First-principles data

Calculations on an O4 Si1 Sn1(100) slab [Pmn2₁, #31] (film 4.5 angstroms in thickness) with PBE yield an average nearest-neighbor distance of 1.743 Å, a film thickness t from the outermost nuclear positions of 4.718 Å and a shortest interatomic distance of 1.548 Å. Calculations on an As4 Ga3 In2 Sb1(010) slab [Cm, #8] (film 6.3 angstroms in thickness) with PBEsol yield an average nearest-neighbor distance of 2.510 Å, a film thickness t from the outermost nuclear positions of 4.853 Å and a shortest interatomic distance of 2.431 Å. With PBEsol, we obtain for a film, in (001) orientation, of Co1 Pt1 (film thickness ca. 9 Å, Miller–Bravais indices {10-10} in the hexagonal parent, Si substitution at the outermost Pt positions) an average nearest-neighbor distance of 2.434 Å, a height difference Δz between the highest and lowest atoms of 6.695 Å and a nearest-neighbour distance from a substitution site to the rest of the slab of 2.314 Å. With PBE, we obtain for the (010) surface of WVO4 [Cmmm] (6.9 Å film) an average nearest-neighbor distance of 1.933 Å, a film thickness t from the outermost nuclear positions of 6.479 Å and a shortest interatomic distance of 1.871 Å. Calculations on a Ge1 Si1 Ti2(100) slab [C2/m, #12] (film 8.7 angstroms in thickness) with PBEsol yield an average nearest-neighbor distance of 2.609 Å, a film thickness t from the outermost nuclear positions of 6.701 Å and a shortest interatomic distance of 2.594 Å. Calculations on an Al3 As3 Ga2 P2(010) slab [Cm, #8] (film 4.0 angstroms in thickness) with PBEsol yield an average nearest-neighbor distance of 2.334 Å, a film thickness t from the outermost nuclear positions of 2.640 Å and a shortest interatomic distance of 2.282 Å. Calculations on an As1 Fe1 Ga1 Mn1(001) slab [P2₁, #4] (film 9.4 angstroms in thickness) with PBEsol (remark: doubtful) yield an average nearest-neighbor distance of 2.366 Å, a film thickness t from the outermost nuclear positions of 8.070 Å and a shortest interatomic distance of 2.313 Å. Calculations on a tetragonal magnesium difluoride(001) slab (film 7.6 angstroms in thickness) with PBEsol yield an average nearest-neighbor distance of 1.924 Å, a film thickness t from the outermost nuclear positions of 6.207 Å and a shortest interatomic distance of 1.883 Å.